Calculated properties

bare Cu(111) versus amorphous SiO2 with 4.1 OH per nm², initial uptake of pentakis(dimethylamido)tantalum after the inhibitor bis(dimethylamino)dimethylsilane (100 Pa; a layer with a one-molecule gap in each cell wherever it stays), precursor at 10 Pa; transition-state theory on rev-vdW-DF2//r2SCAN+rVV10 (no better than guessing on published processes) (remark: this method missed its lab check on sticking probabilities; first steps on ideal surfaces, not a film's selectivity; one patch of a glass that a learned potential made; the slab has a lower form; this approach missed its lab check on selectivity; uptake on Cu(111) may be too high; uptake on SiO2 may be too high); log10 of the uptake rate on Cu(111) over that on SiO2 (150 °C): 2.0; log10 of the uptake rate on Cu(111) over that on SiO2 (250 °C): 1.6